We ran transition-state theory on r2SCAN+rVV10 on the reaction OH* + aniline → NHPh* + H2O on amorphous Ta2O5 with 4.7×10¹⁴ OH/cm² (1.27 nm² surface unit cell, gas-phase pressure of 10 Pa) (remark: not checked against measurements; one patch of a glass that a learned potential made; the slab has a lower form) and found that its −kB d ln k_des/d(1/T) of the gaseous product at 250 °C is 0.52 eV, its log₁₀ of the Arrhenius prefactor for desorption of the gaseous reaction product, in s⁻¹, at 250 °C is 16.2 and its log10 of the first-order rate constant for desorption of the gaseous product in s⁻¹ at 250 °C is 11.2.
We ran transition-state theory on rev-vdW-DF2//r2SCAN+rVV10 on the reaction O-H* + Mo(MeCp)(CO)2(NO) → O-Mo(CO)2(NO)* + MeCpH (Mo(MeCp)(CO)2(NO) = dicarbonyl(methylcyclopentadienyl)(nitrosyl)molybdenum) on amorphous Al2O3 with 7.2×10¹⁴ OH/cm² (1.11 nm² surface unit cell, gas-phase pressure of 10 Pa) (remark: not checked against measurements; one patch of a glass that a learned potential made; the slab has a lower form; with estimated vibrations) and found that its −kB d ln k_des/d(1/T) of the gaseous product at 250 °C is 0.67 eV and its log10 of the first-order rate constant for desorption of the gaseous product in s⁻¹ at 250 °C is 11.2.
When the reaction [C4H4N]* + HfCp(NMe2)3 → NMe2* + [C4H4N]Hf(C5H5)(NMe2)2 (HfCp(NMe2)3 = (cyclopentadienyl)tris(dimethylamido)hafnium) at a full inhibitor layer of pyrrole (bound by pyrrole + OH* → C4H4N* + H2O; 3.3 per nm²), less one molecule per cell, on amorphous HfO2 with 6.7×10¹⁴ OH/cm² (1.19 nm² surface unit cell, gas-phase pressure of 10 Pa) is calculated with transition-state theory on optB88-vdW//r2SCAN+rVV10 (remark: not checked against measurements; one patch of a glass that a learned potential made; with estimated vibrations), the −kB d ln k_des/d(1/T) of the gaseous product at 250 °C is 1.37 eV and the log10 of the first-order rate constant for desorption of the gaseous product in s⁻¹ at 250 °C is 7.2.
We ran transition-state theory on HSE06-D3(BJ)//r2SCAN+rVV10 on the reaction OH* + HexSH → C6H13S* + H2O (HexSH = hexanethiol) on methylated amorphous SiO2 (a model of SiOCH), with 2.8 Si-CH3 and 1.4 OH per nm² (1.45 nm² cell, gas at 10 Pa) (remark: not checked against measurements; one patch of a glass that a learned potential made; the slab may have a lower form) and found that its −kB d ln k_des/d(1/T) of the gaseous product at 250 °C is 0.24 eV and its log10 of the first-order rate constant for desorption of the gaseous product in s⁻¹ at 250 °C is 12.1.
When the reaction N-H* + PCl3 → N-PCl2* + HCl on amorphous Si3N4 with 4.3 NH2 and 4.3 NH per 100 Å² of surface (1.16 nm² surface unit cell, gas-phase pressure of 10 Pa) is calculated with transition-state theory on ωB97M-V//r2SCAN+rVV10 (remark: not checked against measurements; its edge-sharing tetrahedra may be unusually reactive; one patch of a glass that a learned potential made; the adsorbed by-product has given its proton to another atom; the slab has a lower form), the −kB d ln k_des/d(1/T) of the gaseous product at 250 °C is 1.10 eV and the log10 of the first-order rate constant for desorption of the gaseous product in s⁻¹ at 250 °C is 5.7.
When the reaction OH* + EtOH → OEt* + H2O (EtOH = ethanol) on amorphous TiO2 with 4.1×10¹⁴ OH/cm² (1.46 nm² surface unit cell, gas-phase pressure of 10 Pa) is calculated with transition-state theory on optB88-vdW//r2SCAN+rVV10 (remark: not checked against measurements; one patch of a glass that a learned potential made), the −kB d ln k_des/d(1/T) of the gaseous product at 250 °C is 0.58 eV and the log10 of the first-order rate constant for desorption of the gaseous product in s⁻¹ at 250 °C is 10.4.
We ran transition-state theory on r2SCAN+rVV10 on the reaction Si-H* + Si2H6 → Si-SiH3* + SiH4 on hydrogen-terminated silicon (110) surface with one H atom on each topmost Si (1.25 nm² surface unit cell, gas-phase pressure of 10 Pa) (remark: not checked against measurements) and found that its −kB d ln k_des/d(1/T) of the gaseous product at 250 °C is 0.03 eV, its log₁₀ of the Arrhenius prefactor for desorption of the gaseous reaction product, in s⁻¹, at 250 °C is 13.2 and its log10 of the first-order rate constant for desorption of the gaseous product in s⁻¹ at 250 °C is 12.9.
When the reaction [C4H9S]* + Ru(tmm)(CO)3 → [C4H9S]Ru(tmm)(CO)2* + CO (Ru(tmm)(CO)3 = tricarbonyl(trimethylenemethane)ruthenium) at a full inhibitor layer of butanethiol (bound by BuSH + OH* → C4H9S* + H2O; 3.8 per nm²), less one molecule per cell, on model ruthenium native oxide, disordered RuO2 on Ru(0001), OH density 3.8 per nm² (1.57 nm² surface unit cell, gas-phase pressure of 10 Pa) is calculated with transition-state theory on optB88-vdW//r2SCAN+rVV10 (remark: not checked against measurements; its electronic state is in doubt; one patch of a glass that a learned potential made; the reference layer relaxed to a lower form; with estimated vibrations), the −kB d ln k_des/d(1/T) of the gaseous product at 250 °C is 0.32 eV and the log10 of the first-order rate constant for desorption of the gaseous product in s⁻¹ at 250 °C is 11.6.
We ran transition-state theory on optB88-vdW//r2SCAN+rVV10 on the reaction O-H* + RuCpEt(CO)2 → O-Ru(C5H5)(CO)2* + C2H6 (RuCpEt(CO)2 = dicarbonyl(cyclopentadienyl)(ethyl)ruthenium) on amorphous WO3 with 4.1 OH per nm² (a model of tungsten's native oxide) (1.46 nm² cell, gas at 10 Pa) (remark: not checked against measurements; one patch of a glass that a learned potential made) and found that its −kB d ln k_des/d(1/T) of the gaseous product at 250 °C is 0.28 eV and its log10 of the first-order rate constant for desorption of the gaseous product in s⁻¹ at 250 °C is 11.1.
When the reaction MoCl4* + H2 → MoHCl3* + HCl on hydroxylated monoclinic ZrO2(-111), with 4.5 bridging OH per nm², carrying the product of MoCl5 → MoCl4* + Cl* (1.33 nm² surface unit cell, gas-phase pressure of 10 Pa) is calculated with transition-state theory on r2SCAN+rVV10 (remark: not checked against measurements; the precursor's own reaction is doubtful; the reference surface relaxed to a lower form; with estimated vibrations), the −kB d ln k_des/d(1/T) of the gaseous product at 250 °C is 0.32 eV, the log₁₀ of the Arrhenius prefactor for desorption of the gaseous reaction product, in s⁻¹, at 250 °C is 15.8 and the log10 of the first-order rate constant for desorption of the gaseous product in s⁻¹ at 250 °C is 12.8.
When the reaction O-H* + Hf(NMe2)4 → O-Hf(NMe2)3* + HNMe2 (Hf(NMe2)4 = tetrakis(dimethylamido)hafnium) at a full inhibitor layer of aniline (bound by aniline + OH* → C6H6N* + H2O; 2.7 per nm²) on amorphous MoO3 with 4.1 OH per nm² (a model of molybdenum's native oxide) (1.46 nm² cell, gas at 10 Pa) is calculated with transition-state theory on rev-vdW-DF2//r2SCAN+rVV10 (remark: not checked against measurements; a structure isn't fully relaxed; one patch of a glass that a learned potential made; with estimated vibrations), the −kB d ln k_des/d(1/T) of the gaseous product at 250 °C is 0.81 eV and the log10 of the first-order rate constant for desorption of the gaseous product in s⁻¹ at 250 °C is 11.0.